[optB86b-vdW] 5-layer stack of MoS2 in AbA BcB CaC BcB CbC stacking, registry given bottom first, anions in caps (remark: not checked against measurements): mean electrostatic potential at layer 2's atoms minus layer 1's (from the bottom) = -50.4 mV, mean electrostatic potential at layer 3's atoms minus layer 2's (from the bottom) = -57.9 mV, mean electrostatic potential at layer 4's atoms minus layer 3's (from the bottom) = 56.3 mV, mean electrostatic potential at layer 5's atoms minus layer 4's (from the bottom) = -7.9 mV
[optB86b-vdW] AbA/BcB/AbA/BaB/AbA-stacked 5-layer WS₂, registry given bottom first, anions in caps (remark: not checked against measurements): mean electrostatic potential at layer 2's atoms minus layer 1's (from the bottom) = -48.9 mV, mean electrostatic potential at layer 3's atoms minus layer 2's (from the bottom) = 56.2 mV, mean electrostatic potential at layer 4's atoms minus layer 3's (from the bottom) = -0.3 mV, mean electrostatic potential at layer 5's atoms minus layer 4's (from the bottom) = -7.1 mV
[optB86b-vdW] a 4-layer stack of WSe2 in AbA CaC AcA CaC stacking, sites lettered from the bottom, anions in capitals (remark: not checked against measurements): mean electrostatic potential at layer 2's atoms minus layer 1's (from the bottom) = 57.5 mV, mean electrostatic potential at layer 3's atoms minus layer 2's (from the bottom) = 0.6 mV, mean electrostatic potential at layer 4's atoms minus layer 3's (from the bottom) = -8.8 mV
[r2SCAN+rVV10] a 5-layer stack of BN in Ab Bc Ab Ba Ac stacking, sites lettered from the bottom, anions in capitals (remark: not checked against measurements): mean electrostatic potential at layer 2's atoms minus layer 1's (from the bottom) = 139.0 mV, electron transfer upward from layer 1 to layer 2 = -3.29 ×10¹² cm⁻², mean electrostatic potential at layer 3's atoms minus layer 2's (from the bottom) = -115.3 mV, electron transfer upward from layer 2 to layer 3 = 3.24 ×10¹² cm⁻², mean electrostatic potential at layer 4's atoms minus layer 3's (from the bottom) = -1.9 mV, electron transfer upward from layer 3 to layer 4 = 0.01 ×10¹² cm⁻²